Simulation summary

With LAK on r²SCAN geometries, we obtain for an H atom (of a hydroxyl; nearest O at 0.968 and 2.09 Å; its O has Zn at 2.03 Å (which has 6 O), In at 2.16 Å (5 O)) at interstitial H (charge -1; as a hydroxyl; nearest metals Zn at 2.5 Å, In at 2.6 Å, In at 2.6 Å, Ga at 2.7 Å and Zn at 2.9 Å) in amorphous In-Ga-Zn oxide (In:Ga:Zn = 5:1:6) (remark: such values missed their lab check, which had only other elements; a learned potential made the glass; it may ionize in a larger cell; metals trap two of the electrons, and in HSE06 such forms are almost never as stable as charge +1) a ²H quadrupolar coupling constant (C_Q) of 0.287 MHz and a quadrupolar asymmetry parameter ηQ of 0.05.
Calculations on the gas-phase reaction TaI5 + H2S → TaI4(SH) + HI with PBE0-D3(BJ) yield a transition-state imaginary wavenumber (magnitude) of 136 1/cm, a dTS(S-H), breaking bond of 1.917 Å, a dTS(Ta-I), breaking bond of 3.329 Å, an internuclear distance of the partially formed I-H bond in the activated complex of 1.726 Å and an internuclear distance of the partially formed Ta-S bond in the activated complex of 2.491 Å.
With PBEsol on r²SCAN+rVV10 geometries, we obtain for a free-standing (100) slab of monoclinic (P21/c) Hf0.5Zr0.5O2 with 6 cation layers (alternating Hf and Zr planes, 1 O replaced by NH per 27 Å² cell on each surface) (remark: not checked against measurements; sensitive to the arrangement of H) a size of the vacuum-level shift from one face to the other of 0.02 eV.
With LAK + Boltzmann transport with a constant mean free path, we obtain for Cu3SbS4 [Pmn21] (r²SCAN geometry, cell setting with c < b < a) (remark: not checked against measurements; its Fermi surface is small, so slight doping could change this greatly; it has a gap, or nearly one, in some functional, so may be no metal) a transverse orbital magnetoresistance Δρ/ρ at Bλ = 100 T nm (averaged over three axes) of 6.6 %, a transverse orbital magnetoresistance Δρ/ρ at Bλ = 1000 T nm (averaged over three axes) of 330 %, an orbital Δρ∥/ρ0 averaged over three axes at Bℓ = 100 T·nm of 0.25 % and an orbital Δρ∥/ρ0 averaged over three axes at Bℓ = 1000 T·nm of 0.87 %.
With HSE06//r²SCAN+rVV10, we obtain for the reaction O(surface) + 1/2 S2(g) → S(surface) + 1/2 O2(g) on rearranged form of bare monoclinic HfO2(001), after replacing 11.4 O per nm² by S (A = 1.05 nm² per surface cell) (remark: not checked against measurements; a rebuilt layer, which a real surface needn't reach) a mean reaction energy between zero coverage and this coverage of 2.03 eV.
With rev-vdW-DF2, we obtain for the reaction COH* → OH* + C* on Si-terminated PtSi(011) (axes b < a < c) (remark: this method missed its lab check; the surface itself rearranges) an activation energy from the adsorbed reactant of 1.45 eV.
With scalar-relativistic r²SCAN, we obtain for an isolated pair of neutral Sr and Bi atoms (lowest electronic state found, classical scattering by the repulsive part of the potential, Bi striking Sr at rest, by laboratory energy) (remark: not checked against measurements) a nuclear stopping cross-section Sn(E) at E = 339 eV of 842 eV Å², a nuclear stopping cross-section Sn(E) at E = 1016 eV of 1570 eV Å², a nuclear stopping cross-section Sn(E) at E = 3385 eV of 2920 eV Å² and a nuclear stopping cross-section Sn(E) at E = 10155 eV of 4780 eV Å².
With ωB97M-V//ωB97X-D3(BJ), we obtain for gaseous Nb(OEt)2 (name: diethoxoniobium) a Nb 5s AO contribution to the ionized MO (vertical ionization) of 57 %, a Nb 4d AO contribution to the ionized MO (vertical ionization) of 37 % and a r_rms of the orbital vacated on vertical ionisation of 1.8 Å.